Calculations on Ru-doped 2H-WSe₂ (P63/mmc) with 4.17% of W sites substituted (6.7×10²⁰ cm⁻³) (bulk vdW solid, neutral dopant array, undoped-host lattice parameters from r2SCAN+rVV10, site point group mm2, SOC off) with HSE06 on r2SCAN+rVV10 geometries (remark: not checked against measurements; another form is close in energy, and other methods may prefer it) yield a change in energy on doping of the fourth-lowest level of the split conduction band edge of 0.077 eV, a spectral-weight fraction of the fourth-lowest CBM-derived level of 11 %, a shift on doping of the fifth-lowest level into which the conduction band edge splits of 0.330 eV and a spectral weight of the fifth-lowest level into which the conduction band edge splits of 11 %.
With r2SCAN, we obtain for 4H-SiC (P63mc) with Mn on 1.56% of the Si sites (7.6×10²⁰ cm⁻³) (periodic array of neutral dopants, site beside 4 C (quasi-cubic), at the undoped r2SCAN lattice, site symmetry 3m, no spin-orbit coupling) (remark: not checked against measurements; another form is close in energy, and other methods may prefer it) a shift on doping of the fourth-lowest level into which the conduction band edge splits (minority spin) of 0.450 eV and a spectral weight of the fourth-lowest level into which the conduction band edge splits (minority spin) of 8 %.